Simulation summary

Within DFT (PBE), HoAs (Fm-3m) (remark: not the ground state) is found to have a theoretical band gap of 0.00 eV.
YTaBr₂Cl₆ (P1) was studied in HSE06@PBE, where its theoretical band gap equals 3.00 eV.